Calculated properties

InAlP2 (space group P-4m2), Cl interstitial (Cl_{i})
functional: r²SCAN with HSE06 band edges
remark: a lower state may be missing; a charge may not be stable
ε(+/0) − Ev: 1.23 eV
Ec − ε(+/0): 1.03 eV
ε(0/-) − Ev: 1.44 eV
Ec − ε(0/-): 0.82 eV

H3O⁺-assisted In–As bond oxidation by H2O2 in aqueous solution for the In(OH)2(H2O)-AsH2 cluster model of InAs, nonconcerted oxidation, 3 additional explicit H₂O, 1 M preformed etchant complex
functional: ωB97M-V/SMD//B3LYP-D4
remark: this method missed its lab check; includes the metal's uptake of water; the metal may hold too few waters
Gibbs energy of the first intermediate relative to the separated reactants, with the bond whole and no new group other than water on the metal after the oxidant has split, 25 °C: -332.9 kJ/mol
Gibbs free energy change ΔG on going from the separated reactants to the second TS (In–O bond formation) at 25 °C: -315.3 kJ/mol
Gibbs energy of the second intermediate relative to the separated reactants (with the bond whole and a new group other than water on the metal after the oxidant has split, 25 °C): -332.5 kJ/mol

monoclinic HfO2 (space group P2_1/c), F-La pair (F_{O}–La_{Hf}), charge -2, on the O site with 3 Hf at 2.04 to 2.14 Å, atom: Hf with 1 F at 2.07 Å and 6 O at 2.11 to 2.29 Å, 2.1 Å from the defect
functional: r²SCAN
QTAIM atomic charge of Hf in the ground state: 2.17 e
Hf Bader charge variation ΔQ with respect to the perfect lattice: -0.48 e

Li-doped polar orthorhombic Hf0.5Zr0.5O2 (Pca2₁) with Li on 6.25% of cation sites and charge-compensating vacancies on 4.69% of O sites, no applied stress, one SQS realization with cell contents Hf15Zr15Li2O61
functional: HSE
remark: not checked against measurements; the polar phase is strongly distorted
calculated energy band gap (counting any defect levels): 5.57 eV